Calculations on gaseous PtF5⁺ (triplet, cation of: platinum pentafluoride) with ωB97M-V//ωB97X-D3(BJ) (remark: the singlet is spin-contaminated, so the true gap is probably about twice this) yield a singlet–triplet splitting ΔEST (singlet minus triplet, no ZPE) of 0.17 eV.
Calculations on gaseous Hf(OH)⁻ (triplet, anion of: hydroxohafnium) with B2GP-PLYP-D3(BJ)//ωB97X-D3(BJ) (remark: the singlet is spin-contaminated, so the true gap is probably about twice this; more diffuse functions might bind the anion more; the ion is at best metastable) yield a singlet–triplet splitting ΔEST (singlet minus triplet, no ZPE) of 0.10 eV.
With ωB97M-V//ωB97X-D3(BJ), we obtain for gaseous SnF⁻ (triplet, anion of: tin monofluoride) (remark: the singlet is spin-contaminated, so the true gap is probably about twice this) a singlet–triplet splitting ΔEST (singlet minus triplet, no ZPE) of 0.18 eV.
With r2SCAN-D4//ωB97X-D3(BJ), we obtain for gaseous Mo(MeCp)⁺ (triplet, cation of: (methylcyclopentadienyl)molybdenum) (remark: the singlet is spin-contaminated, so the true gap is probably about twice this) a singlet–triplet splitting ΔEST (singlet minus triplet, no ZPE) of 0.34 eV.
With r2SCAN-D4//ωB97X-D3(BJ), we obtain for gaseous MoCl3(OMe) (name: trichloro(methoxo)molybdenum) (remark: the singlet is spin-contaminated, so the true gap is probably about twice this) a singlet–triplet splitting ΔEST (singlet minus triplet, no ZPE) of 0.38 eV.
Calculations on gaseous MoCl4I⁻ (triplet, anion of: tetrachloroiodomolybdenum) with PBE0-D3(BJ)//ωB97X-D3(BJ) (remark: the singlet is spin-contaminated, so the true gap is probably about twice this) yield a singlet–triplet splitting ΔEST (singlet minus triplet, no ZPE) of 0.35 eV.
Calculations on gaseous NbOF (name: fluorooxoniobium) with r2SCAN-D4//ωB97X-D3(BJ) (remark: the singlet is spin-contaminated, so the true gap is probably about twice this) yield a singlet–triplet splitting ΔEST (singlet minus triplet, no ZPE) of 0.22 eV.
Calculations on gaseous Mo(cod) (name: (1,5-cyclooctadiene)molybdenum) with ωB97M-V//ωB97X-D3(BJ) (remark: the singlet is spin-contaminated, so the true gap is probably about twice this) yield a singlet–triplet splitting ΔEST (singlet minus triplet, no ZPE) of 0.23 eV.
Calculations on gaseous GeBr⁻ (triplet, anion of: bromogermylidyne radical) with PBE0-D3(BJ)//ωB97X-D3(BJ) (remark: the singlet is spin-contaminated, so the true gap is probably about twice this) yield a singlet–triplet splitting ΔEST (singlet minus triplet, no ZPE) of 0.25 eV.
Calculations on gaseous RhMeF2 (name: difluoro(methyl)rhodium) with r2SCAN-D4//ωB97X-D3(BJ) (remark: the singlet is spin-contaminated, so the true gap is probably about twice this) yield a singlet–triplet splitting ΔEST (singlet minus triplet, no ZPE) of 0.36 eV.
With ωB97M-V//ωB97X-D3(BJ), we obtain for gaseous NiCpH (name: (cyclopentadienyl)hydridonickel) (remark: the singlet is spin-contaminated, so the true gap is probably about twice this) a singlet–triplet splitting ΔEST (singlet minus triplet, no ZPE) of 0.42 eV.
Calculations on gaseous WF4(OH)⁻ (triplet, anion of: tetrafluoro(hydroxo)tungsten) with r2SCAN-D4//ωB97X-D3(BJ) (remark: the singlet is spin-contaminated, so the true gap may differ much; a ground state's spin is unsure) yield a singlet–triplet splitting ΔEST (singlet minus triplet, no ZPE) of -0.03 eV.
Calculations on gaseous BiI2⁻ (triplet, anion of: bismuth diiodide) with r2SCAN-D4//ωB97X-D3(BJ) yield a singlet–triplet splitting ΔEST (singlet minus triplet, no ZPE) of 0.41 eV.
Calculations on gaseous TaI4⁻ (triplet, anion of: tantalum tetraiodide) with PBE0-D3(BJ)//ωB97X-D3(BJ) (remark: the singlet is spin-contaminated, so the true gap is probably about twice this) yield a singlet–triplet splitting ΔEST (singlet minus triplet, no ZPE) of 0.31 eV.
With r2SCAN-D4//ωB97X-D3(BJ), we obtain for gaseous MoO(NMe2)⁺ (triplet, cation of: (dimethylamido)oxomolybdenum) (remark: the singlet is spin-contaminated, so the true gap may differ much) a singlet–triplet splitting ΔEST (singlet minus triplet, no ZPE) of 0.11 eV.
Calculations on gaseous TiOCl⁻ (triplet, anion of: chlorooxotitanium) with r2SCAN-D4//ωB97X-D3(BJ) (remark: the singlet is spin-contaminated, so the true gap is probably about twice this) yield a singlet–triplet splitting ΔEST (singlet minus triplet, no ZPE) of 0.19 eV.
Calculations on gaseous Si(OMe)⁻ (triplet, anion of: methoxosilicon) with r2SCAN-D4//ωB97X-D3(BJ) (remark: the singlet is spin-contaminated, so the true gap is probably about twice this) yield a singlet–triplet splitting ΔEST (singlet minus triplet, no ZPE) of 0.15 eV.
Calculations on gaseous RuH(PF3)⁺ (triplet, cation of: hydrido(trifluorophosphine)ruthenium) with PBE0-D3(BJ)//ωB97X-D3(BJ) (remark: the singlet is spin-contaminated, so the true gap is probably about twice this) yield a singlet–triplet splitting ΔEST (singlet minus triplet, no ZPE) of 0.31 eV.
Calculations on gaseous MoMeCl4⁻ (triplet, anion of: tetrachloro(methyl)molybdenum) with r2SCAN-D4//ωB97X-D3(BJ) (remark: the singlet is spin-contaminated, so the true gap is probably about twice this) yield a singlet–triplet splitting ΔEST (singlet minus triplet, no ZPE) of 0.39 eV.
Calculations on gaseous Se(OMe)⁺ (triplet, cation of: methoxoselenium) with PBE0-D3(BJ)//ωB97X-D3(BJ) (remark: the singlet is spin-contaminated, so the true gap is probably about twice this) yield a singlet–triplet splitting ΔEST (singlet minus triplet, no ZPE) of 0.27 eV.
Calculations on gaseous Ti(SH)⁻ (triplet, anion of: (sulfanyl)titanium) with B2GP-PLYP-D3(BJ)//ωB97X-D3(BJ) (remark: the singlet is spin-contaminated, so the true gap is probably about twice this) yield a singlet–triplet splitting ΔEST (singlet minus triplet, no ZPE) of 0.50 eV.
Calculations on gaseous Mo(NtBu)Br⁺ (triplet, cation of: bromo(tert-butylimido)molybdenum) with ωB97M-V//ωB97X-D3(BJ) (remark: the singlet is spin-contaminated, so the true gap is probably about twice this) yield a singlet–triplet splitting ΔEST (singlet minus triplet, no ZPE) of 0.36 eV.
Calculations on gaseous W(C6H6) (name: (benzene)tungsten) with r2SCAN-D4//ωB97X-D3(BJ) (remark: the singlet is spin-contaminated, so the true gap may differ much; a ground state's spin is unsure) yield a singlet–triplet splitting ΔEST (singlet minus triplet, no ZPE) of 0.09 eV.
Calculations on gaseous IrOBr2⁻ (triplet, anion of: dibromooxoiridium) with ωB97M-V//ωB97X-D3(BJ) (remark: the singlet is spin-contaminated, so the true gap is probably about twice this) yield a singlet–triplet splitting ΔEST (singlet minus triplet, no ZPE) of 0.16 eV.
Calculations on gaseous IrH2⁺ (triplet, cation of: iridium dihydride) with PBE0-D3(BJ)//ωB97X-D3(BJ) (remark: the singlet is spin-contaminated, so the true gap is probably about twice this) yield a singlet–triplet splitting ΔEST (singlet minus triplet, no ZPE) of 0.30 eV.
Calculations on gaseous TiCpBr2⁻ (triplet, anion of: dibromo(cyclopentadienyl)titanium) with ωB97M-V//ωB97X-D3(BJ) (remark: the singlet is spin-contaminated, so the true gap is probably about twice this) yield a singlet–triplet splitting ΔEST (singlet minus triplet, no ZPE) of 0.32 eV.
Calculations on gaseous WCl2(NH2)⁻ (triplet, anion of: amidodichlorotungsten) with PBE0-D3(BJ)//ωB97X-D3(BJ) (remark: the singlet is spin-contaminated, so the true gap is probably about twice this; a ground state's spin is unsure) yield a singlet–triplet splitting ΔEST (singlet minus triplet, no ZPE) of 0.34 eV.
With ωB97M-V//ωB97X-D3(BJ), we obtain for gaseous WCl5(SMe2)⁻ (triplet, anion of: pentachloro(dimethyl sulfide)tungsten) (remark: the singlet is spin-contaminated, so the true gap is probably about twice this) a singlet–triplet splitting ΔEST (singlet minus triplet, no ZPE) of 0.32 eV.
Calculations on gaseous MoFCl4⁻ (triplet, anion of: tetrachlorofluoromolybdenum) with B2GP-PLYP-D3(BJ)//ωB97X-D3(BJ) (remark: the singlet is spin-contaminated, so the true gap is probably about twice this) yield a singlet–triplet splitting ΔEST (singlet minus triplet, no ZPE) of 0.35 eV.
With r2SCAN-D4//ωB97X-D3(BJ), we obtain for gaseous WF2(NH2)⁺ (triplet, cation of: amidodifluorotungsten) (remark: the singlet is spin-contaminated, so the true gap may differ much; a ground state's spin is unsure) a singlet–triplet splitting ΔEST (singlet minus triplet, no ZPE) of 0.03 eV.
With B2GP-PLYP-D3(BJ)//ωB97X-D3(BJ), we obtain for gaseous MoMeF3 (name: trifluoro(methyl)molybdenum) (remark: the singlet is spin-contaminated, so the true gap is probably about twice this) a singlet–triplet splitting ΔEST (singlet minus triplet, no ZPE) of 0.43 eV.
With PBE0-D3(BJ)//ωB97X-D3(BJ), we obtain for gaseous Ni(O)H⁻ (triplet, anion of: hydridooxonickel) (remark: the singlet is spin-contaminated, so the true gap is probably about twice this) a singlet–triplet splitting ΔEST (singlet minus triplet, no ZPE) of 0.48 eV.